Simulation summary

We ran r2SCAN+U on tetragonal MgNi2O4 (I41/amd, no. 141) and found that its formation energy is -1.56 eV per atom.
We ran r2SCAN+rVV10 on the (101) surface of tetragonal In2TeSe4 (I4/m, no. 87) and found that its surface energy is 0.46 J/m².
When the (114) surface of YZrRu2 (P4/mmm) is calculated with r2SCAN+rVV10, the surface energy is 2.44 J/m².
We ran HSE on triclinic Ba5Ti2N6 (P-1, no. 2) and found that its formation energy is -1.06 eV per atom.
When MgRuO4 (P2/c) is calculated with r²SCAN, the volume is 10.7 Å³ per atom.
When orthorhombic ThNi2 (Cmmm, no. 65) (nonmagnetic calculation) is calculated with r²SCAN, the formation energy is -0.37 eV per atom.
We ran r²SCAN on a neutral indium vacancy (V_{In}) in spinel MgIn2S4 (indium-rich environment) and found that its formation energy is 5.46 eV.
We ran r²SCAN on tetragonal ZrSiO4 (I41/amd, no. 141) and found that its density is 4.63 g/cm³, its energy above competing phases is -40 meV/atom and its cohesive energy is 7.04 eV/atom. Experiment gives it a density of 4.68 g/cm³ (zircon, theoretical density).
We ran r²SCAN on the (102) surface of tetragonal Y2AgCd (P4/mmm, no. 123) and found that its work function is 3.55 eV.
When a neutral bismuth vacancy (V_{Bi}) in monoclinic YBi3S6 (P21/m, no. 11) (bismuth-rich environment) is calculated with r2SCAN+rVV10, the formation energy is 2.75 eV.
We ran HSE on cubic AgGaCr4S8 (F-43m, no. 216) and found that its theoretical least direct gap is 1.81 eV.
We ran r2SCAN+U+rVV10 on NiSnCl6 (P-31c) and found that its volume is 23.9 Å³ per atom.